CF<sub>2</sub> adsorbate on the clean (111) surface of rhodium, non-dissociative adsorption, θ = 1.01 nm⁻² by r2SCAN+rVV10 -> d<sub>min</sub>(C_ads-Rh_surf) 2.01 Å, largest C-F bond length change upon adsorption 0.053 Å